With r²SCAN+U, we obtain for CaMoO3 [C2/c] a C11 of 256 GPa, a C12 of 112 GPa, a C13 of 156 GPa, a C22 of 266 GPa, a C23 of 126 GPa and a C33 of 271 GPa. Calculations on RbZnScCl6 [P-31c] with r²SCAN+rVV10 yield a main component Vzz of the EFG tensor at Cl of -6.34 ×10²¹ V/m², a ηQ(Cl) of 0.53, a Cl NQCC (absolute value) of 12.5 MHz and a highest Cl NQR frequency of 6.54 MHz.